Q: What does PBEsol give for GaAs (space group F4̄3m)?
A: The lattice parameter a is 5.662 Å.
Experiment gives it a = 5.653 Å (zincblende, 300 K).

Task: estimate the r2SCAN result for polar orthorhombic (Pca21) ZrO₂ with Al on 9.38% of the cation sites and V on 9.38% of the cation sites (stress-free, one quasi-random Zr26Al3V3O64 cell) (remark: not checked against measurements; the polar phase is strongly distorted).
Answer: lattice parameter a 5.344 Å, b lattice parameter 5.007 Å and cell parameter c 5.059 Å

Q: What does r2SCAN give for AlN (zinc blende, compensating vacancies: 2.08% of cation sites, 2.08% of N sites) (stress-free, Al47N47 cell)?
A: The lattice parameter a is 4.382 Å.

Task: estimate the LDA result for perovskite SrTiO₃ with 1 Zn and 2 Ta both substituting for Ti per 4 formula units (lowest arrangement found, stress-free, space group P-1, pseudocubic axes a ≤ b ≤ c) (remark: not checked against measurements).
Answer: lattice parameter a 3.924 Å, b-axis lattice constant 3.925 Å, unit-cell edge length c 3.934 Å, cell volume divided by the number of formula units 60.59 Å3, average cation–anion–cation bond angle between linked octahedra 162.9 deg and maximum angular distortion of the unit cell from 90° 0.2 deg

Task: estimate the r2SCAN+rVV10 result for rutile TiO₂ with 1 Ti replaced by Ge in a supercell of 8 formula units ((101) film clamped to the lattice of RuO2, space group P-1, the ideal rutile cell's axes) (remark: not checked against measurements).
Answer: lattice parameter a 4.597 Å, b-axis lattice constant 4.466 Å, unit-cell edge length c 2.953 Å, cell volume divided by the number of formula units 30.31 Å3 and maximum angular distortion of the unit cell from 90° 0.5 deg

Q: What does LDA give for Zn and Hf co-doped wurtzite AlN (8.33% and 8.33% of cation sites, respectively) ((0001) film at +1% biaxial strain, one quasi-random Al40Zn4Hf4N48 cell) (remark: not checked against measurements)?
A: The lattice parameter a is 3.175 Å and the cell parameter c is 4.930 Å.

Task: estimate the PBEsol result for wurtzite ZnO with Se on 8.33% of the anion sites (stress-free, Zn48O44Se4 cell) (remark: not checked against measurements).
Answer: lattice parameter a 3.287 Å and cell parameter c 5.308 Å

Q: What does PBEsol give for magnesium-doped HfO₂ in the polar Pca2_1 phase, Mg on 3.12% of cation sites with compensating V_O on 1.56% of O sites ((001) film at -3% biaxial strain, one quasi-random Hf31MgO63 cell) (remark: not checked against measurements)?
A: The lattice parameter a is 5.064 Å, the b lattice parameter is 4.865 Å and the cell parameter c is 5.159 Å.

Q: What does PBEsol give for rocksalt-structured Al₀.₈₃Sc₀.₁₇N with substitutional In at a cation fraction of 16.7% (stress-free, one quasi-random Al32Sc8In8N48 cell) (remark: not checked against measurements)?
A: The lattice parameter a is 4.247 Å.

Task: estimate the PBEsol result for rutile TiO₂–HfO₂ with (100) superlattice ordering (1 and 1 cation planes in turn, stress-free, space group Cmm2, the ideal rutile cell's axes) (remark: not checked against measurements; its symmetry isn't settled).
Answer: lattice parameter a 4.706 Å, b-axis lattice constant 4.706 Å, unit-cell edge length c 3.125 Å, cell volume divided by the number of formula units 34.58 Å3 and maximum angular distortion of the unit cell from 90° 1.3 deg

Q: What does r2SCAN+rVV10 give for rock salt Al0.83Sc0.17N with In on 2.08% of the cation sites (stress-free, one quasi-random Al39Sc8InN48 cell) (remark: not checked against measurements)?
A: The lattice parameter a is 4.143 Å.

Task: estimate the HSE06 result for Mg and Ta co-doped wurtzite AlN (16.7% and 8.33% of cation sites, respectively) (stress-free, one quasi-random Al36Mg8Ta4N48 cell) (remark: not checked against measurements).
Answer: lattice parameter a 3.182 Å and cell parameter c 5.021 Å